First-principles data

1. Hf3S5Te3Zr (P3m1), neutral native S interstitial, 48-site supercell, all Δμ = 0 relative to the elemental phases: r2SCAN+D3(BJ) formation energy 1.16 eV
2. Mo2NbSe8W (Imm2), neutral Se vacancy (site 3 of 4), 24-site supercell, all Δμ = 0 relative to the elemental phases: HSE06 hybrid DFT (remark: doubtful: it includes the strain energy of another functional's geometry) formation energy 3.35 eV
3. Al3Ca2Pt (P63/mmc), neutral B in an interstitial position, 36-site supercell, all Δμ = 0 relative to the elemental phases: r2SCAN+SOC formation energy 1.62 eV
4. Co2La2Si (R-3m), neutral native La interstitial, 35-site supercell, all Δμ = 0 relative to the elemental phases: DFT (PBEsol) formation energy 0.84 eV